sinoite (Si2ON2), Si-site Bi (BiSi) | G0W0 from r2SCAN + r2SCAN relaxation energies (remark: spin-orbit coupling matters here, and is left out; an unsure finite-size correction; the host's gap may be too narrow; not converged with the cell's size; not checked against measurements) | (-/3-) charge transition level above the VBM: 6.20 eV | (3-/4-) charge transition level above the VBM: 6.57 eV
regular O atom near the interface of amorphous SiO2 on rutile SnO2(101), 1.9 Å into the amorphous SiO2 from interface 1, total charge +1, reaction: O-H → H on another O, sought towards the channel's middle | r2SCAN (remark: one path at one site in one model; not checked against measurements) | reaction energy (negative = exothermic): 0.76 eV
As vacancy close to the interface between Al2O3 and the cation-terminated (001) surface of In0.5Ga0.5As, interface 1 (cation-terminated upper (001) face of In0.5Ga0.5As under Al2O3), 4.9 Å into In0.5Ga0.5As | r2SCAN (remark: one site in one model; one charge is only metastable; the defect moves or rebonds away from this site; the same calculation in HSE06 missed its lab check) | defect transition level (-1/-3) above E_V of In0.5Ga0.5As: 0.89 eV
clean Pd(111), C atom (in C2H5Zn; bonded to 2 H, C and Zn) of the adsorbed product of the step ZnEt2 → ZnEt* + Et*, adsorbed at an areal density of 0.95/nm² | RPBE ΔSCF on r2SCAN+rVV10 geometries (remark: its lab check passed, but had no case like this; the product may have lower forms) | C 1s BE (vs. E_F, one-point calibration to experiment): 283.00 eV
alpha-quartz SiO2 in P3221, Sn on Si's site next to interstitial Na, charge 0, spin 1/2, about C1 symmetry, nucleus: O with 1 Si at 1.59 Å and 1 Sn at 1.99 Å, 1.99 Å from the atom with the most spin | HSE06 | integrated p spin density inside the atomic PAW sphere: 0.137 electrons
amorphous Ga-Zn oxide (Ga:Zn = 1:1), Zn atom (neighbours O at 1.92, 2.03 and 2.07 Å; H at 1.60 Å; nearest metal Zn at 2.56 Å; 1.6 Å from the defect) at interstitial H (charge -1; as H on metal; nearest metals Zn at 1.6 Å, Zn at 1.8 Å, Ga at 2.9 Å, Zn at 3.2 Å and Zn at 3.3 Å) | LAK on r2SCAN geometries (remark: such values missed their lab check; a learned potential made the glass; usually not the lowest form at this charge) | ⁶⁷Zn quadrupolar coupling constant C_Q: -23.9 MHz | EFG asymmetry parameter η: 0.39
gaseous BeBr, name: beryllium monobromide | binary-encounter-Bethe (BEB) theory on G0W0 levels//ωB97X-D3(BJ) (remark: not checked against measurements) | total electron-impact ionization cross section at 10 eV: 0.172 Å² | total electron-impact ionization cross section at 12 eV: 0.589 Å² | total electron-impact ionization cross section at 15 eV: 1.83 Å² | total electron-impact ionization cross section at 20 eV: 3.56 Å² | total electron-impact ionization cross section at 30 eV: 5.44 Å² | total electron-impact ionization cross section at 50 eV: 6.49 Å²
oxygen vacancy (V_O) in the vicinity of the HfSiO4/Si(001) interface, Si(001)/a-HfSiO4 interface 1, upper Si face, 0.8 Å inside the HfSiO4, site with 2 nearest-neighbor Si | r2SCAN (remark: one site in one model; one charge is only metastable; a nearby site is lower; a lower state of another sort isn't counted; a lower structure may be missing; the same calculation in HSE06 missed its lab check) | (+2/+1) charge transition level above the Si VBM: -0.25 eV | (+2/0) charge transition level above the Si VBM: -0.58 eV
gas-phase encounter complex of WCl5 and SiH3OH leading to W(OSiH3)Cl4 and HCl, doublet; second reactant: a molecular model of a lone silanol, in its smallest model; surface modeled: silica | ωB97X-D3(BJ) | W–Cl separation for the bond that undergoes scission in the reaction: 2.32 angstrom | Mayer bond index of the W-Cl bond that the reaction cleaves: 1.04 | H–O separation for the bond that undergoes scission in the reaction: 0.97 angstrom | Mayer bond index of the H-O bond that the reaction cleaves: 0.90 | separation of the tungsten and oxygen atoms between which the reaction forms a bond: 2.19 angstrom | Mayer bond order of the new W–O bond made by the reaction: 0.38
the aqueous cleavage of the Ge-O bond of Ge(OH)3-OSiH3 (a cluster model of SiGe's oxide) by HF2⁻, 6 further explicit waters, etchant at 1 mol/L, associative path | PBE0-D3(BJ)/SMD//B3LYP-D4 (remark: this method missed its lab check) | activation free energy at 25 °C (largest rise from the reactants or any earlier minimum): 40.9 kJ/mol | per-bond log10 TST rate (rate in s⁻¹) for 1 M etchant at T = 25 °C: 5.6
c-Si, substitutional Pd (PdSi) | DD-RSH-CAM (remark: less sure for a partly filled d or f shell) | (+/0) charge transition level above the VBM: 0.39 eV | (+/0) charge transition level below the CBM: 0.70 eV; vs expt.: Si (Fd-3m): defect level above the valence band = 0.31 eV (single crystal, for Pd, donor, substitutional, DLTS), defect level above the valence band = 0.33 eV (for Pd, donor, +/0)
transition state in the aqueous oxidation of the Ge-Ge bond of Ge(OH)2-Ge on an edge of a ten-atom cage cut from germanium and capped with H, as on a (100) face (a cluster model of germanium) by H2O2, 3 further explicit waters, etchant at 1 mol/L, one-step oxidation; at this point: 2 Ge-O bonds form, Ge-Ge breaks and O-O breaks | ωB97M-V/SMD//B3LYP-D4 | Wiberg index of the scissile Ge–Ge bond to the leaving group: 0.77 | IAO partial charge of the central Ge: 1.03 e | intrinsic atomic orbital (IAO) charge of the departing germanium: 0.03 e | Wiberg bond order (WBO) of the forming germanium–oxygen bond: 0.41
diamond-cubic Ge in Fd-3m, In on Ge's site next to interstitial H, at the measured lattice, charge 0, atom: Ge with 1 H at 1.57 Å and 3 Ge at 2.43 Å, 1.6 Å from the defect | HSE06 ΔSCF on r2SCAN geometries (remark: such values missed their lab check; one k-point can split like atoms by about 0.3 eV) | Ge 2p core-level shift (CLS) referenced to the ideal bulk crystal: 0.26 eV
intermetallic AuSn in P63/mmc, NiAs-type crystal, [0001] tensile test, cell otherwise free to relax | r2SCAN | bond length d of the most stretched Au–Au pair at a tensile strain of 7.5%: 3.014 angstrom | bond length d of the most stretched Au–Au pair at a tensile strain of 10%: 3.084 angstrom
hafnium oxide (HfO2) in Pca21, C–Ti defect pair (CO–TiHf), charge -1, spin 1/2, on the O site with 3 Hf at a mean 2.10 Å, about C1 symmetry, nucleus: O with 3 Hf at 2.04 to 2.13 Å, 2.92 Å from the atom with the most spin | HSE06 (remark: this charge is never the stable one; the electron may be partly the host's own) | isotropic hyperfine interaction with the oxygen-17 nucleus: -8.28 MHz | anisotropic ¹⁷O hyperfine coupling constant b (A∥ = a + 2b): -2.50 MHz | nuclear quadrupole coupling constant of ¹⁷O: 1.84 MHz | EFG asymmetry parameter η: 0.74 | spin-up minus spin-down electron count in the atom's Voronoi cell: 0.015 electrons | s-orbital spin population in the atom's PAW sphere: 0.001 electrons
layered hexagonal (held flat) Al0.75Sc0.25N with Zn on 8.33% of the cation sites and Hf on 8.33% of the cation sites, stress-free, one quasi-random Al28Sc12Hf4Zn4N48 cell | r2SCAN+rVV10 | mean Bader charge on Al atoms: 2.51 e | mean Bader charge on Hf atoms: 2.36 e | mean Bader charge on Sc atoms: 1.89 e | mean Bader charge on Zn atoms: 1.12 e | mean Bader charge on N atoms: -2.22 e